| Crystal | Functional | Interface separation energy [J/m²] | Minimum distance across the interface d_min [Å] | ΔΦ (film relative to the substrate) [eV] |
|---|---|---|---|---|
| P-62m Pd2Ge(10-10) on I-42m V3S(110) | r²SCAN+rVV10 | 2.86 | 2.42 | 1.13 |